rhombohedral Rh4Pd3 intermetallic [No. 166], (0001) surface by r2SCAN meta-GGA (remark: on (0001), next to Pd) → kinetic barrier to dissociation of surface-bound H2 with the r2SCAN meta-GGA 0.14 eV, E_TS for H2 dissociation in r2SCAN -0.05 eV, final-state energy for H2 dissociation onto adjacent sites (r2SCAN) -0.75 eV
La5Au2Bi3Sb2 [P-3m1], (01-14) surface by r2SCAN meta-GGA (remark: on (01−14), next to La) → kinetic barrier to dissociation of surface-bound H2 with the r2SCAN meta-GGA 0.05 eV, E_TS for H2 dissociation in r2SCAN -0.09 eV
Ni3Ga3Al [I41/acd], (101) surface by r2SCAN meta-GGA (remark: on the Ni3Ga2Al2 side of (101), next to Ni) → kinetic barrier to dissociation of surface-bound H2 with the r2SCAN meta-GGA 0.05 eV, E_TS for H2 dissociation in r2SCAN -0.28 eV
tetragonal potassium calcium tin oxide K2CaSnO4(100) [No. 82] by r2SCAN meta-GGA (remark: on (100), next to Ca, K and O) → kinetic barrier to dissociation of surface-bound H2 with the r2SCAN meta-GGA 0.24 eV, final-state energy for H2 dissociation onto adjacent sites (r2SCAN) -0.24 eV
cubic calcium tin oxide Ca6SnO8(211) [No. 225] by r2SCAN meta-GGA (remark: on (211), nearest to Ca and O) → kinetic barrier to dissociation of surface-bound H2 with the r2SCAN meta-GGA 0.12 eV, E_TS for H2 dissociation in r2SCAN -0.11 eV
monoclinic vanadium sulfide V2S3(10-1) [No. 11] by r2SCAN meta-GGA (remark: on (10−1), next to S and V) → kinetic barrier to dissociation of surface-bound H2 with the r2SCAN meta-GGA 1.46 eV, dissociative adsorption barrier of gas-phase H2 (r2SCAN) 1.35 eV, final-state energy for H2 dissociation onto adjacent sites (r2SCAN) 0.97 eV, E_TS for H2 dissociation in r2SCAN 1.35 eV
monoclinic nickel copper germanide NiCu11Ge4(001) [No. 11] by r2SCAN meta-GGA (remark: on the NiCuGe2 side of (001), next to Ni) → kinetic barrier to dissociation of surface-bound H2 with the r2SCAN meta-GGA 0.29 eV, E_TS for H2 dissociation in r2SCAN -0.07 eV
Ni2GaO4 [Fd-3m], (100) surface by r2SCAN meta-GGA (remark: on the Ga side of (100), next to Ni and O) → kinetic barrier to dissociation of surface-bound H2 with the r2SCAN meta-GGA 0.74 eV, dissociative adsorption barrier of gas-phase H2 (r2SCAN) 0.63 eV, E_TS for H2 dissociation in r2SCAN 0.63 eV
CuNbO3 [C2/m], (001) surface by r2SCAN meta-GGA (remark: on (001), next to Cu and O) → kinetic barrier to dissociation of surface-bound H2 with the r2SCAN meta-GGA 0.21 eV, E_TS for H2 dissociation in r2SCAN -0.09 eV
Sb3Se2 [R-3m], (0001) surface by r2SCAN meta-GGA (remark: on the Se side of (0001), next to Se) → kinetic barrier to dissociation of surface-bound H2 with the r2SCAN meta-GGA 0.90 eV, dissociative adsorption barrier of gas-phase H2 (r2SCAN) 0.79 eV, final-state energy for H2 dissociation onto adjacent sites (r2SCAN) -0.25 eV, E_TS for H2 dissociation in r2SCAN 0.79 eV
rhombohedral Rh4Pd2Pt intermetallic [No. 166], (0001) surface by r2SCAN meta-GGA (remark: on (0001), next to Pd) → kinetic barrier to dissociation of surface-bound H2 with the r2SCAN meta-GGA 0.14 eV, E_TS for H2 dissociation in r2SCAN -0.06 eV, final-state energy for H2 dissociation onto adjacent sites (r2SCAN) -0.76 eV
BaGa2Te2Se2 [Cccm], (011) surface by r2SCAN meta-GGA (remark: on (011), next to Ga and Te) → kinetic barrier to dissociation of surface-bound H2 with the r2SCAN meta-GGA 1.19 eV, dissociative adsorption barrier of gas-phase H2 (r2SCAN) 1.09 eV, final-state energy for H2 dissociation onto adjacent sites (r2SCAN) 0.74 eV, E_TS for H2 dissociation in r2SCAN 1.09 eV
cubic hafnium zinc nitride Hf6Zn6N(111) [No. 227] by r2SCAN meta-GGA (remark: on the second side of (111), next to Hf) → kinetic barrier to dissociation of surface-bound H2 with the r2SCAN meta-GGA 0.02 eV, E_TS for H2 dissociation in r2SCAN -0.41 eV
orthorhombic Ti3SiC(130) [No. 63] by r2SCAN meta-GGA (remark: on (130), next to Ti) → kinetic barrier to dissociation of surface-bound H2 with the r2SCAN meta-GGA 0.11 eV, E_TS for H2 dissociation in r2SCAN -0.40 eV
Ba7Bi3O2 [I4/mmm], (001) surface by r2SCAN meta-GGA (remark: on the Ba2O side of (001), nearest to Ba and Bi) → kinetic barrier to dissociation of surface-bound H2 with the r2SCAN meta-GGA 0.38 eV, dissociative adsorption barrier of gas-phase H2 (r2SCAN) 0.27 eV, final-state energy for H2 dissociation onto adjacent sites (r2SCAN) 0.18 eV, E_TS for H2 dissociation in r2SCAN 0.27 eV
monoclinic Ru5Os3PdPt intermetallic [No. 6], (001) surface by r2SCAN meta-GGA (remark: on the Pd side of (001), next to Pd) → kinetic barrier to dissociation of surface-bound H2 with the r2SCAN meta-GGA 0.10 eV, final-state energy for H2 dissociation onto adjacent sites (r2SCAN) -0.68 eV, E_TS for H2 dissociation in r2SCAN -0.01 eV
trigonal Sm2Mg2NiCuBi4(11-20) [No. 156] by r2SCAN meta-GGA (remark: on (11−20), next to Ni and Sm) → kinetic barrier to dissociation of surface-bound H2 with the r2SCAN meta-GGA 0.11 eV, final-state energy for H2 dissociation onto adjacent sites (r2SCAN) -0.40 eV